First-principles data

α-Al2O3 [R-3c], Se at the O position, each chemical potential set to the energy per atom of the pure element by rev-vdW-DF2 with HSE06 band edges (remark: not checked against measurements) => E_form (EF at midgap) 9.63 eV, stable charge state q at midgap EF 0.00 e
ferroelectric LiNbO3, F at the O position, each chemical potential set to the energy per atom of the pure element by r²SCAN with HSE06 band edges (remark: not checked against measurements) => E_form (EF at midgap) -1.83 eV, stable charge state q at midgap EF 1 e
2H-WS2, Y at the W position, each chemical potential set to the energy per atom of the pure element by hybrid DFT (HSE06) (remark: a hybrid suits this metal reservoir poorly; not checked against measurements) => E_form (EF at midgap) 0.17 eV, stable charge state q at midgap EF -1 e, formation energy at the VBM for charge state -1 0.97 eV, formation energy at the VBM for charge state -2 1.92 eV
zinc-blende GaAs [F-43m], Li on Ga's site, with the pure elements as reservoirs by rev-vdW-DF2 with HSE06 band edges (remark: not checked against measurements) => E_form (EF at midgap) 0.56 eV, stable charge state q at midgap EF -2 e
rutile GeO2 [P42/mnm], Si at the Ge position, each chemical potential set to the energy per atom of the pure element by hybrid DFT (HSE06) (remark: not checked against measurements) => E_form (EF at midgap) -2.87 eV, stable charge state q at midgap EF 0.00 e, formation energy at the VBM for charge state 0 -2.87 eV
HfZrO4 [P21], Cu at the Zr position, ordered structure, atoms exchanged with the bulk elements by r²SCAN with HSE06 band edges (remark: not checked against measurements) => E_form (EF at midgap) 9.25 eV, stable charge state q at midgap EF -2 e
hexagonal La2O3 [P-3m1], Ce on La's site, with the pure elements as reservoirs by r²SCAN with HSE06 band edges (remark: not checked against measurements) => E_form (EF at midgap) -0.40 eV, stable charge state q at midgap EF 1 e
YAl3N4 [Cm], interstitial Ru atom, ordered structure, atoms exchanged with the bulk elements by r²SCAN with HSE06 band edges (remark: a lower state may be missing; the guest may have taken a host atom's site; not checked against measurements) => E_form (EF at midgap) 3.31 eV, stable charge state q at midgap EF 2 e
cubic In2O3, Bi at the In position, Wyckoff 24d, CN = 6 (O), d_avg = 2.19 Å, μi = μi(elemental phase) by hybrid DFT (HSE06) (remark: not checked against measurements) => E_form (EF at midgap) 1.16 eV, stable charge state q at midgap EF 2 e, formation energy at the VBM for charge state +2 -1.45 eV, formation energy at the VBM for charge state +1 0.21 eV, formation energy at the VBM for charge state 0 1.96 eV
GeSi3 [P-4m2], Pt at the Si position, ordered alloy, host site 1c (4 × Si, ⟨d⟩ = 2.36 Å), μi = μi(pure element) by hybrid DFT (HSE06) (remark: a hybrid suits this metal reservoir poorly; not checked against measurements) => E_form (EF at midgap) 0.35 eV, stable charge state q at midgap EF 0.00 e, formation energy at the VBM for charge state +1 0.14 eV, formation energy at the VBM for charge state 0 0.35 eV, formation energy at the VBM for charge state -1 1.03 eV
tetragonal PbTiO3 [P4mm], interstitial Cr, with the pure elements as reservoirs by rev-vdW-DF2 with HSE06 band edges (remark: a lower state may be missing; not checked against measurements) => E_form (EF at midgap) 0.39 eV, stable charge state q at midgap EF 2 e
ceria (CeO2) [Fm-3m], P on O's site, with the pure elements as reservoirs by r²SCAN with HSE06 band edges (remark: an unsure finite-size correction; not checked against measurements) => E_form (EF at midgap) 0.48 eV, stable charge state q at midgap EF 7 e